DFT results

Task: estimate the transition-state theory on optB88-vdW//r²SCAN+rVV10 result for MoO2Cl2 adsorbed on a full inhibitor layer of ethanol (bound by EtOH → C2H5O* + ½ H2; 6.7 per nm²), less one molecule per cell, on bare tungsten(110) (cell footprint 1.48 nm², gas pressure set to 10 Pa) (remark: not checked against measurements; it binds more strongly between the inhibitors; the adsorbed precursor is ionized, so this holds only at about one per cell; the reference layer relaxed to a lower form; with estimated vibrations).
Answer: log₁₀ of the equilibrium fractional surface coverage of the undissociated molecule at 400 °C, reactions excluded -6.9

Task: estimate the transition-state theory on HSE06-D3(BJ)//r²SCAN+rVV10 result for MoOCl4 adsorbed on amorphous HfO2 with 6.7 × 10¹⁴ F atoms/cm² (cell footprint 1.19 nm², gas pressure set to 10 Pa) (remark: not checked against measurements; one patch of a glass that a learned potential made; the slab has a lower form).
Answer: log₁₀ of the equilibrium fractional surface coverage of the undissociated molecule at 250 °C, reactions excluded 0.0

Q: What does transition-state theory on rev-vdW-DF2//r²SCAN+rVV10 give for Si2Cl6 adsorbed on a full inhibitor layer of butanethiol (bound by BuSH → C4H9S* + ½ H2; 5.6 per nm²) on clean TiN(100) (cell footprint 1.78 nm², gas pressure set to 10 Pa) (remark: not checked against measurements; the reference layer relaxed to a lower form; with estimated vibrations)?
A: The log₁₀ of the equilibrium fractional surface coverage of the undissociated molecule at 400 °C, reactions excluded is -11.4.